Simulation summary

tellurium impurity at the CSL Σ9 (221)[1-10] symmetric tilt boundary in fcc silver, A = 0.76 nm² per solute / r²SCAN (remark: this method missed its lab check) / minimum segregation energy over all sites, relative to a substitutional site in bulk Ag (negative if bound) -0.34 eV